| Crystal | Symmetry | Method | Cell volume per atom [Å³/atom] |
|---|---|---|---|
| monoclinic NiSe4S2F2 | Cm, No. 8 | LDA | 18.4 |